VNi7Ge2 (No. 139), pressure: 6 GPa
functional: optB88-vdW
density of states within about 0.2 eV of the Fermi level: 0.454 states/eV per atom

Ti3MoC4 (I4/mmm)
functional: HISS
density of states within about 0.2 eV of the Fermi level: 0.220 states/eV per atom

Co4Ni (No. 71), biaxial ε∥ = +2%, (100) plane
functional: MS-B86bl
density of states within about 0.2 eV of the Fermi level: 0.884 states/eV per atom
spin polarisation near the Fermi level: -69.23 %
largest spin moment on one atom: 1.865 μB

MnCo2Pb (No. 225), +0.75% uniaxial strain parallel to [001]
functional: DFT-LDA
density of states within about 0.2 eV of the Fermi level: 0.375 states/eV per atom
mean Fermi velocity: 5.082 10⁵ m/s
spin polarisation near the Fermi level: 64.43 %
largest spin moment on one atom: 3.065 μB

CrIr (P4/mmm)
functional: MS2
density of states within about 0.2 eV of the Fermi level: 0.767 states/eV per atom
mean Fermi velocity: 4.817 10⁵ m/s

Ba2Zn7In (No. 115)
functional: r2SCAN meta-GGA
density of states within about 0.2 eV of the Fermi level: 0.604 states/eV per atom

CoCu (No. 164), pressure: 10 GPa
functional: PBEsol+SOC
density of states within about 0.2 eV of the Fermi level: 0.750 states/eV per atom
largest spin moment on one atom: 1.607 μB
largest orbital moment on one atom, in size: 0.070 μB

InSc2BSb4 (No. 115)
functional: r2SCAN meta-GGA
density of states within about 0.2 eV of the Fermi level: 0.150 states/eV per atom

MnFeAu4Ga2 (No. 123), cell parameters taken from MnFePt4Ga2
functional: DFT-LDA
density of states within about 0.2 eV of the Fermi level: 0.718 states/eV per atom
spin polarisation near the Fermi level: -50.88 %
largest spin moment on one atom: 3.338 μB
magnetocrystalline anisotropy (positive for an easy axis): -0.023 meV/atom
magnetocrystalline anisotropy per volume (positive for an easy axis): -0.270 MJ/m³
orbital moment of the most magnetic element: -0.043 μB

Pt2Ni3Al5 (No. 12)
functional: r2SCAN meta-GGA
density of states within about 0.2 eV of the Fermi level: 0.371 states/eV per atom

YRh2Al2 (I4/mmm)
functional: HSE06 hybrid DFT
density of states within about 0.2 eV of the Fermi level: 0.439 states/eV per atom

Cr2Ru (No. 227)
functional: r2SCAN meta-GGA
density of states within about 0.2 eV of the Fermi level: 0.751 states/eV per atom

Mn2Pd3Ni3 (No. 47)
functional: HISS
remark: doubtful: it relaxed to a cell whose proportions differ from the given one's by over 8%
density of states within about 0.2 eV of the Fermi level: 0.224 states/eV per atom
spin polarisation near the Fermi level: -3.75 %
largest spin moment on one atom: 4.471 μB

PrNiO2 (P4/mmm)
functional: optPBE-vdW
density of states within about 0.2 eV of the Fermi level: 1.736 states/eV per atom
mean Fermi velocity: 0.988 10⁵ m/s
spin polarisation near the Fermi level: 85.70 %
largest spin moment on one atom: 1.970 μB

TiNi6As (No. 123)
functional: r2SCAN meta-GGA
density of states within about 0.2 eV of the Fermi level: 0.545 states/eV per atom

FeCo2Ni2 (No. 160), biaxial ε∥ = -1.5%, (0001) plane
functional: DFT (PBEsol)
density of states within about 0.2 eV of the Fermi level: 1.137 states/eV per atom
spin polarisation near the Fermi level: -52.91 %
largest spin moment on one atom: 2.095 μB
energy relative to the unstrained cell: 6.397 meV/atom
mean in-plane stress, positive in tension: -7.555 GPa